{"compound": "TmAu2", "space_group": "I4/mmm", "system": "(110) surface, ending in TmAu2 over TmAu2", "method": "DFT (r2SCAN)", "vacuum work function [eV]": 3.97}
{"compound": "VRhAs", "space_group": "Pnma", "system": "(001) surface, ending in V over As, from the bulk band edges", "method": "DFT (r2SCAN)", "valence band maximum below the vacuum level [eV]": 4.10}